Calculated properties

We ran r²SCAN+SOC on the neutral H interstitial in La2PTe (space group R-3m) (cell size N_atoms = 28) and found that its electronic DOS in a window of about ±0.4 eV centered on the Fermi energy is 0.371 states/eV per atom.